Calculated properties

Compound, Space group, System, Method, Workfunction [eV]
Mg2ZrIr3, Cmmm, "(010) face, thickness t = 20.1 Å", DFT-PBEsol, 4.51